First-principles data

Crystal; Symmetry; Theory; Result
cubic Rb4TlCu3F12; Im-3m; r2SCAN+U; "η of the EFG at Cu 0.00; unsigned quadrupole coupling constant (QCC) of Cu 154 MHz; highest NQR transition frequency for Cu 77.2 MHz"
monoclinic AgBi3Se5; C2/m; r2SCAN+rVV10; "⟨V_Bader⟩(Ag) 20.1 Å3; ⟨V_Bader⟩(Bi) 24.5 Å3; ⟨V_Bader⟩(Se) 30.6 Å3"
trigonal Hg5TeSe4; P3m1; r2SCAN+rVV10; "average QTAIM charge of Hg 0.38 e; average QTAIM charge of Te -0.16 e; average QTAIM charge of Se -0.44 e"
orthorhombic Mg3Ir2Ga9; Immm; r2SCAN meta-GGA; "⟨V_Bader⟩(Mg) 6.5 Å3; ⟨V_Bader⟩(Ir) 23.2 Å3; ⟨V_Bader⟩(Ga) 18.6 Å3"